O migration toward the Al/Sc-terminated (111) face of Al3Sc from just beneath it, O coverage 4.6 nm⁻² (4 per cell), least strongly bound atom, lowest-energy site at depth 2.15–4.3 Å → lowest-energy subsurface site at depth ≤ 2.15 Å, others stay on the surface; r2SCAN+rVV10 on rescaled rev-vdW-DF2 geometries (remark: not checked against measurements; a lower route may have been missed); overall electronic energy barrier (w/o ZPVE): 0.34 eV
bare W(110) surface, TaCl5 adsorbed on a full inhibitor layer of aniline (bound by aniline → C6H6N* + ½ H2; 2.0 per nm²), 1.48 nm² surface unit cell; rev-vdW-DF2//r2SCAN+rVV10 (remark: not checked against measurements; the inhibitors move aside, over an unknown barrier); E_ads of the molecule (negative = bound): -2.37 eV
reaction IrOCl3(g) + e⁻ → IrOCl2⁻(g) + Cl(g); PBE0-D3(BJ)//ωB97X-D3(BJ) (remark: not checked against measurements); thermodynamic threshold energy at 0 K: -0.65 eV
a-InGaZnO4 (cooling rate 3 K/ps), O atom (bonded to 2 Ga and 1 Zn; 2.58 Å from the defect) at an O vacancy holding one H (charge -1; as H on metal; the missing O was bonded to 2 Ga and 1 Zn; nearest metals Ga at 1.6 Å, Zn at 1.7 Å, Ga at 2.1 Å, Ga at 3.1 Å and Zn at 3.5 Å); LAK on r2SCAN geometries (remark: such values missed their lab check; a learned potential made the glass; it may ionize in a larger cell; metals trap two of the electrons, and in HSE06 such forms are almost never as stable as charge +1); NQCC C_Q for ¹⁷O: 4.49 MHz
β-Si3N4(0001) with NH2 and NH coverages of 6.0 and 6.0 nm⁻², etch step (*N)2(*NH)SnF + H2O(g) → (*N)2SnF(OH)···*NH2 (H2O adding across the Sn-N back bond (to *NH); Sn in place of the reacting Si atom), 1.50 nm² supercell; HSE06-D3(BJ)//r2SCAN+rVV10; calculated gap between the highest occupied and lowest unoccupied levels of the thin slab before reaction, including surface states: 4.31 eV; highest occupied orbital energy of the initial slab on the absolute vacuum scale: -5.14 eV; vacuum-referenced lowest unoccupied eigenvalue of the slab prior to the step: -0.82 eV; calculated thin-slab energy gap at the reaction saddle point, taking surface states into account: 4.34 eV; calculated thin-slab band gap including surface states with the products adsorbed: 4.34 eV
Mo(110), with half a layer of O in threefold hollows (2×1), C atom (bonded to 2 H and 2 C; 1.7 Å above the adsorbate-free surface's top heavy atom) of intact adsorbed 3-hexyne, coverage 0.89 per nm²; r2SCAN ΔSCF on r2SCAN+rVV10 geometries (remark: not checked against measurements; a bond of the surface opens); core-level C 1s binding-energy shift (relative to C bonded to 2 H and 2 C in gaseous hexyne, after adding the adsorbate-free surface's work function): -1.69 eV; initial-state part of the C 1s shift (relative to C bonded to 2 H and 2 C in gaseous hexyne, after adding the adsorbate-free surface's work function): 0.83 eV; final-state (screening) part of the C 1s shift (relative to C bonded to 2 H and 2 C in gaseous hexyne, after adding the adsorbate-free surface's work function): -2.52 eV
Σ3 (112)[1-10] symmetric tilt CSL boundary in CsCl-type NiAl with Al substituted by Ta, preferred segregation site, areal solute density 1/0.80 nm⁻²; r2SCAN meta-GGA; shortest Ta–Ni interatomic distance involving the solute: 2.47 Å; shortest Ta–Al interatomic distance involving the solute: 2.87 Å; Voronoi volume of the Ta solute: 12.1 Å^3
dissociation of adsorbed cyclo[C(CH2CH3)(SiH)CHCHCHCH] into adsorbed EtCp and SiH on the Si-terminated IrSi(011) surface (lattice parameters b < a < c); harmonic transition-state theory on r2SCAN+rVV10//rev-vdW-DF2 (remark: the same calculation in rev-vdW-DF2 missed its lab check on barriers; no saddle, as the path falls straight to the products); 200 °C forward rate constant, log10(k/s⁻¹): 8.1; 300 °C forward rate constant, log10(k/s⁻¹): 8.9; 400 °C forward rate constant, log10(k/s⁻¹): 9.5; log10 of the reverse rate constant in s⁻¹ at 300 °C, per site at unit coverages: 9.5